{"formula": "Hf2TiTe6", "sg": "P-3m1", "case": "neutral Te vacancy (site 1 of 3), 36-atom cell", "xc": "HSE06+D3(BJ)", "density of states within about 0.4 eV of the Fermi level [states/eV per atom]": 0.283}
{"formula": "IrCuIn4", "sg": "P4/mmm", "xc": "HSE06", "density of states within about 0.4 eV of the Fermi level [states/eV per atom]": 0.365}
{"formula": "Hf6GaBi2", "sg": "P-62m", "xc": "r²SCAN", "density of states within about 0.4 eV of the Fermi level [states/eV per atom]": 0.353}
{"formula": "Ca3Cu8Ga3", "sg": "P-1", "xc": "LDA", "density of states within about 0.4 eV of the Fermi level [states/eV per atom]": 0.418}
{"formula": "1T-SiTe2", "sg": "P-3m1", "case": "Al substituting for Si, 11.1% Al", "xc": "HSEsol", "remark": "doubtful", "density of states within about 0.4 eV of the Fermi level [states/eV per atom]": 0.289}
{"formula": "Ca2RuPt3Si4", "sg": "P-4m2", "case": "V_Pt^{0} defect (4-fold site), 40-site supercell", "xc": "rMS-RPBEl", "density of states within about 0.4 eV of the Fermi level [states/eV per atom]": 0.419}
{"formula": "manganese monoboride (MnB)", "sg": "Cmcm", "case": "C_B defect, x_C = 25%", "xc": "PBEsol", "density of states within about 0.4 eV of the Fermi level [states/eV per atom]": 0.617, "spin polarisation near the Fermi level [%]": 10.42, "net spin moment of the cell [μB]": 6.488, "largest spin moment on one atom [μB]": 1.674}
{"formula": "Rb2NaNbOF5", "sg": "I4mm", "case": "V_F^{0} defect (2-fold site), 30-site supercell", "xc": "WC", "remark": "doubtful: the average over energy may be far from the value at the Fermi level itself, and can even change the other way", "density of states within about 0.4 eV of the Fermi level [states/eV per atom]": 0.328}
{"formula": "Fe3GaSi2", "sg": "P6/mmm", "case": "Co_Fe defect, x_Co = 16.7%", "xc": "HSE06", "density of states within about 0.4 eV of the Fermi level [states/eV per atom]": 0.256, "spin polarisation near the Fermi level [%]": -11.44, "net spin moment of the cell [μB]": 10.53, "largest spin moment on one atom [μB]": 2.451}
{"formula": "MoSi2-type Ti2Pd", "sg": "I4/mmm", "case": "Ir substituting for Ti, 1 in 18", "xc": "OFR2", "density of states within about 0.4 eV of the Fermi level [states/eV per atom]": 0.853}
{"formula": "Ti4V3C2N5", "sg": "P-1", "case": "Vac_Ti^{0} defect (site 1 of 2), 28-site supercell", "xc": "r²SCAN", "density of states within about 0.4 eV of the Fermi level [states/eV per atom]": 0.404}
{"formula": "Y6In2CO", "sg": "Fm-3m", "case": "V_Y^{0} defect, 30-site supercell", "xc": "PBEsol", "density of states within about 0.4 eV of the Fermi level [states/eV per atom]": 0.385}
{"formula": "Hf2TaNbC4", "sg": "I4/mmm", "xc": "r²SCAN+SOC", "density of states within about 0.4 eV of the Fermi level [states/eV per atom]": 0.262}
{"formula": "Mg3CuAl3Ge2", "sg": "P31m", "case": "Mg_i^{0} defect, 27-site supercell", "xc": "HSE06", "density of states within about 0.4 eV of the Fermi level [states/eV per atom]": 0.211}
{"formula": "HfSn3S7Te", "sg": "P3m1", "case": "Sc_Hf defect, substitution level 1/4", "xc": "r²SCAN", "density of states within about 0.4 eV of the Fermi level [states/eV per atom]": 0.174}
{"formula": "Y8AuGe5", "sg": "I-4", "case": "neutral Y vacancy (next to 3 Ge), 28-atom cell", "xc": "BEEF-vdW", "density of states within about 0.4 eV of the Fermi level [states/eV per atom]": 0.592}
{"formula": "Sc5Bi4Te", "sg": "I4/m", "case": "neutral O interstitial, 30-atom cell", "xc": "r²SCAN", "density of states within about 0.4 eV of the Fermi level [states/eV per atom]": 0.237}
{"formula": "Y2Pt3ZnGa4", "sg": "C222", "xc": "r²SCAN+rVV10", "density of states within about 0.4 eV of the Fermi level [states/eV per atom]": 0.472}
{"formula": "Sc3CoIn2", "sg": "P4/mmm", "case": "V_Co^{0} defect, 24-site supercell", "xc": "HSE06", "density of states within about 0.4 eV of the Fermi level [states/eV per atom]": 0.335, "spin polarisation near the Fermi level [%]": 4.83, "largest spin moment on one atom [μB]": 1.798}
{"formula": "HfSnS3Te", "sg": "P3m1", "xc": "rVV10", "remark": "doubtful", "density of states within about 0.4 eV of the Fermi level [states/eV per atom]": 0.384}
{"formula": "Pd5Cu3", "sg": "Cmmm", "case": "Li substituting for Cu (next to 2 Cu and 10 Pd), 1 in 12", "xc": "HSE06", "density of states within about 0.4 eV of the Fermi level [states/eV per atom]": 0.503}
{"formula": "Zr6GaBi2", "sg": "P-62m", "case": "neutral Zr vacancy (12-fold site), 27-atom cell", "xc": "r²SCAN+SOC", "density of states within about 0.4 eV of the Fermi level [states/eV per atom]": 0.679}
{"formula": "Ag9Zn2Al", "sg": "P4/mmm", "case": "Zn_Ag^{0} defect (site 2 of 4), 24-site supercell", "xc": "HISS", "density of states within about 0.4 eV of the Fermi level [states/eV per atom]": 0.261}
{"formula": "Sr2Au", "sg": "Pnnm", "case": "V_Sr^{0} defect, 24-site supercell", "xc": "r²SCAN", "density of states within about 0.4 eV of the Fermi level [states/eV per atom]": 0.583}
{"formula": "Au4GeSb3", "sg": "Pm-3m", "case": "Ge_Au^{0} defect (next to 6 Sb), 32-site supercell", "xc": "v2-sregTM", "remark": "doubtful", "density of states within about 0.4 eV of the Fermi level [states/eV per atom]": 0.478}
{"formula": "A15 Mo3Ir", "xc": "r²SCAN+D3(BJ)-ATM", "density of states within about 0.4 eV of the Fermi level [states/eV per atom]": 1.000}
{"formula": "barium bismuthate (BaBiO3)", "sg": "P-1", "case": "Pb_Bi defect (site 2 of 2), substitution level 1/6", "xc": "WC", "density of states within about 0.4 eV of the Fermi level [states/eV per atom]": 0.134}
{"formula": "Ca2Ag4ZnGa3", "sg": "C222", "xc": "HISS", "density of states within about 0.4 eV of the Fermi level [states/eV per atom]": 0.373}
{"formula": "Ti8N4O", "sg": "P-4m2", "case": "V_N^{0} defect (site 3 of 3), 26-site supercell", "xc": "r²SCAN", "density of states within about 0.4 eV of the Fermi level [states/eV per atom]": 0.605}
{"formula": "TaWO4", "sg": "Cm", "xc": "rVV10", "remark": "doubtful: the average over energy may be far from the value at the Fermi level itself, and can even change the other way", "density of states within about 0.4 eV of the Fermi level [states/eV per atom]": 0.419}
{"formula": "Ba2CuZnO4", "sg": "P4/mmm", "xc": "HISS", "density of states within about 0.4 eV of the Fermi level [states/eV per atom]": 0.075}
{"formula": "SnGe", "sg": "Cm", "xc": "optB88-vdW", "density of states within about 0.4 eV of the Fermi level [states/eV per atom]": 0.160}